Calculated properties

| crystal | case | theory | remark | result |
|---|---|---|---|---|
| gas-phase reaction [TaH5]2 → 2 TaH5 | - | PBE0-D3(BJ) | not checked against measurements | heat of dissociation at 298 K 304.2 kJ mol⁻¹; entropy change of the reaction at 298 K and 1 bar 173 J/(mol K) |
| the gas-phase reaction [VH4]2 → 2 VH4 | - | ωB97M(2)//PBE0-D3(BJ) | not checked against measurements; a species has a lower, rearranged form | heat of dissociation at 298 K 300.7 kJ mol⁻¹ |
| gas-phase reaction Mn2(CO)10 → 2 Mn(CO)5 | - | PBE0-D3(BJ) | not checked against measurements; the dimer is a loose pair | heat of dissociation at 298 K 159.1 kJ mol⁻¹; entropy change of the reaction at 298 K and 1 bar 221 J/(mol K) |
| the gas-phase reaction [Zn(OiPr)2]2 → 2 Zn(OiPr)2 | - | r2SCAN-D4//PBE0-D3(BJ) | not checked against measurements | heat of dissociation at 298 K 169.3 kJ mol⁻¹ |
| gas-phase reaction [SrMe2]2 → 2 SrMe2 | - | PBE0-D3(BJ) | not checked against measurements | heat of dissociation at 298 K 217.1 kJ mol⁻¹; entropy change of the reaction at 298 K and 1 bar 176 J/(mol K) |
| gas-phase reaction [RhCl(cod)]2 → 2 RhCl(cod) | cod: 1,5-cyclooctadiene | r2SCAN-D4//PBE0-D3(BJ) | not checked against measurements | heat of dissociation at 298 K 229.1 kJ mol⁻¹ |
| the gas-phase reaction [InHMe2]2 → 2 InHMe2 | - | r2SCAN-D4//PBE0-D3(BJ) | not checked against measurements | heat of dissociation at 298 K 102.6 kJ mol⁻¹ |
| gas-phase reaction [TiH4]2 → 2 TiH4 | - | ωB97M-V//PBE0-D3(BJ) | not checked against measurements; unsure, as CCSD(T) disagrees | heat of dissociation at 298 K 159.1 kJ mol⁻¹; reaction Gibbs free energy at 298 K and 1 bar 120 kJ mol⁻¹; reaction Gibbs free energy at 500 K and 1 bar 94 kJ mol⁻¹; reaction Gibbs free energy at 700 K and 1 bar 67 kJ mol⁻¹ |
| gas-phase reaction [YMe3]2 → 2 YMe3 | - | r2SCAN-D4//PBE0-D3(BJ) | not checked against measurements | heat of dissociation at 298 K 226.3 kJ mol⁻¹ |
| the gas-phase reaction [ZnCl2]2 → 2 ZnCl2 | - | PBE0-D3(BJ) | not checked against measurements | heat of dissociation at 298 K 87.0 kJ mol⁻¹; entropy change of the reaction at 298 K and 1 bar 132 J/(mol K) |
| the gas-phase reaction [Sr(OMe)2]2 → 2 Sr(OMe)2 | - | ωB97M-V//PBE0-D3(BJ) | not checked against measurements | heat of dissociation at 298 K 231.8 kJ mol⁻¹; reaction Gibbs free energy at 298 K and 1 bar 177 kJ mol⁻¹; reaction Gibbs free energy at 500 K and 1 bar 136 kJ mol⁻¹; reaction Gibbs free energy at 700 K and 1 bar 94 kJ mol⁻¹ |
| gas-phase reaction [Zr(OEt)4]2 → 2 Zr(OEt)4 | - | PBE0-D3(BJ) | not checked against measurements | heat of dissociation at 298 K 143.6 kJ mol⁻¹; entropy change of the reaction at 298 K and 1 bar 248 J/(mol K) |
| gas-phase reaction [In(NH2)]2 → 2 In(NH2) | - | ωB97M-V//PBE0-D3(BJ) | not checked against measurements | heat of dissociation at 298 K 116.3 kJ mol⁻¹; reaction Gibbs free energy at 298 K and 1 bar 67 kJ mol⁻¹; reaction Gibbs free energy at 500 K and 1 bar 33 kJ mol⁻¹; reaction Gibbs free energy at 700 K and 1 bar 0.0 kJ mol⁻¹ |
| gas-phase reaction [La(SiH3)3]2 → 2 La(SiH3)3 | - | PBE0-D3(BJ) | not checked against measurements; a species has a lower, rearranged form | heat of dissociation at 298 K 387.6 kJ mol⁻¹; entropy change of the reaction at 298 K and 1 bar 316 J/(mol K) |
| gas-phase reaction Al2(CH3CH2CH2CH2)2(CH3)4 → 2 Al(CH3CH2CH2CH2)(CH3)2 | - | ωB97M(2)//PBE0-D3(BJ) | not checked against measurements | 298 K dissociation enthalpy 79.2 kJ mol⁻¹ |
| gas-phase reaction Ta2Br10 → 2 TaBr5 | - | RPBE//PBE0-D3(BJ) | not checked against measurements | 298 K dissociation enthalpy -30.6 kJ mol⁻¹ |
| the gas-phase reaction [ZnMe(OEt)]2 → 2 ZnMe(OEt) | - | CCSD(T)//PBE0-D3(BJ) | not checked against measurements | heat of dissociation at 298 K 170.4 kJ mol⁻¹ |
| gas-phase reaction [InH2(NH2)]2 → 2 InH2(NH2) | - | CCSD(T)//PBE0-D3(BJ) | not checked against measurements | heat of dissociation at 298 K 210.6 kJ mol⁻¹ |
| gas-phase reaction [GaH2Br]2 → 2 GaH2Br | - | ωB97M-V//PBE0-D3(BJ) | not checked against measurements | heat of dissociation at 298 K 98.4 kJ mol⁻¹; reaction Gibbs free energy at 298 K and 1 bar 50 kJ mol⁻¹; reaction Gibbs free energy at 500 K and 1 bar 17 kJ mol⁻¹; reaction Gibbs free energy at 700 K and 1 bar -16 kJ mol⁻¹ |
| gas-phase reaction [GaH2(vinyl)]2 → 2 GaH2(vinyl) | - | r2SCAN-D4//PBE0-D3(BJ) | not checked against measurements | heat of dissociation at 298 K 100.6 kJ mol⁻¹ |
| gas-phase reaction [Sb(OMe)3]2 → 2 Sb(OMe)3 | - | r2SCAN-D4//PBE0-D3(BJ) | not checked against measurements | heat of dissociation at 298 K 60.2 kJ mol⁻¹ |
| gas-phase reaction [BH2(SMe)]2 → 2 BH2(SMe) | - | CCSD(T)//PBE0-D3(BJ) | not checked against measurements | heat of dissociation at 298 K 79.6 kJ mol⁻¹ |
| the gas-phase reaction [Sc(iBu)3]2 → 2 Sc(iBu)3 | - | r2SCAN-D4//PBE0-D3(BJ) | not checked against measurements | heat of dissociation at 298 K 174.2 kJ mol⁻¹ |
| the gas-phase reaction [GaH2(NMe2)]2 → 2 GaH2(NMe2) | - | ωB97M(2)//PBE0-D3(BJ) | not checked against measurements | heat of dissociation at 298 K 191.9 kJ mol⁻¹ |